formula & symmetry & system & method & remark & result \\
\hline
C & Fd-3m & Si on C's site next to interstitial C, in its lowest form at each charge & DFT-r2SCAN & - & minimum principal component of the elastic dipole tensor, charge state +1, Fermi level at the valence band maximum (positive for expansion) 36.1 eV; intermediate principal value of the elastic dipole tensor (positive = expansive) for charge state +1, Fermi level at the VBM 46.2 eV; maximum eigenvalue of the elastic dipole tensor Pij for q = +1 and EF = E_VBM (positive = expansive) 82.3 eV \\
Si(CH₃)₂ on the Al/Cu-terminated η2-CuAl(001) surface, with a the longest and b the shortest cell axis & - & - & rev-vdW-DF2 & this method missed its lab check & formation energy taking CH₄(g), SiH₄(g) and H₂(g) as reference states 0.07 eV \\
hydroxylated (0001) surface of α-Al₂O₃ with a bridging OH density of 15.3 nm⁻² & - & reaction O-AlH2(NEtMe2)* + H2O → O-AlH(OH)(NEtMe2)* + H2 (co-reactant's ligand exchange; following O-H* + AlH3(NEtMe2) → O-AlH2(NEtMe2)* + H2; the grafted Al is bonded to one O and one OH of the surface), A = 1.37 nm² per surface cell & r2SCAN+rVV10 & not checked against measurements; other bonds change too & reaction energy ΔE, separated reactants → separated products -1.35 eV; reaction energy from separated reactants to adsorbed products, before desorption -1.43 eV; desorption energy of the gas-phase product 0.09 eV \\
amorphous oxide with a metal composition of In:Ga:Zn = 1:1:4 & - & In atom (neighbours O at 2.15, 2.19, 2.19, 2.24 and 2.38 Å; H at 1.85 Å; nearest metal Ga at 3.10 Å; 1.85 Å from the defect) at an O vacancy holding one H (charge -1; as H on metal; the missing O was bonded to 1 In and 2 Zn; nearest metals Zn at 1.6 Å, Zn at 1.8 Å, In at 1.8 Å, Zn at 2.8 Å and In at 2.9 Å) & r2SCAN ΔSCF & not checked against measurements; a learned potential made the glass; metals trap two of the electrons, and in HSE06 such forms are almost never as stable as charge +1; without the cell's charged background, about 0.2 eV higher per unit of positive charge & ΔEB(In 3d) with respect to the pristine-film In average -0.13 eV \\